DFT results

cesium pentafluoroaluminate in P4/mmm, #123; DFT-r2SCAN; bulk modulus: 29 GPa
La2Pt6Zn intermetallic in P-3m1, #164; PET-MAD-S 1.6 (machine-learned potential); bulk modulus: 124 GPa
iron indium silicide Fe3In2Si3 in P-1, #2; SevenNet-0 (machine-learned potential); bulk modulus: 149 GPa
Li2BaSrBi2 in C2/m; PET-OMat-S (machine-learned potential); bulk modulus: 26 GPa
Ti3Ni3Ge2Si in P-62m, #189; DFT-PBEsol; bulk modulus: 180 GPa
AgCu9 intermetallic in P4/mmm, #123; MEAM (force field); bulk modulus: 141 GPa
LaRuCo2 in R3m; SevenNet-l3i5 (machine-learned potential); bulk modulus: 106 GPa
ordered Hf0.5Zr0.5N in Pmmn, #59; MACE-MPA-0 (machine-learned potential); bulk modulus: 250 GPa
NbPdSi in P-62m; DFT-PBEsol; bulk modulus: 212 GPa
ScCo2Zn intermetallic in Cmcm, #63; DFT-PBEsol; bulk modulus: 151 GPa
barium zirconium phosphide BaZrP2 in C2/m, #12; DFT-r2SCAN; bulk modulus: 75 GPa
TiTa5NiPt intermetallic in Pmm2, #25; PET-OMat-S (machine-learned potential); bulk modulus: 191 GPa